Formula & Space group & Method & Remark & Bulk over shear modulus & Longitudinal sound speed [km/s] & Transverse sound speed [km/s] & Mean sound speed [km/s] & Debye temperature [K] & Minimum lattice thermal conductivity [W/(m K)] \\
\hline
Hf₄ScC₃N₂ & R-3m & r2SCAN & metallic, and in good metals electrons carry most of the heat & 1.26 & 6.68 & 4.15 & 4.58 & 593 & 1.6 \\